* orthorhombic Ba₅SrZrO₈ (Immm): GGA-PBEsol mean electron effective mass 0.64 m_e
* orthorhombic LuPtAl (Pnma), neutral C interstitial (Cᵢ), simulation box of 24 atoms: r²SCAN largest shift of a host atom 0.192 Å